Simulation summary

At the LAK on r2SCAN geometries level, a Ga atom (bonded to 5 O at 1.86 to 2.11 Å) in amorphous InGaZnO4 (defect-free, quenched sample 1) (remark: such values missed their lab check; a learned potential made the glass) shows a NQCC C_Q for Ga-71 of -26.8 MHz.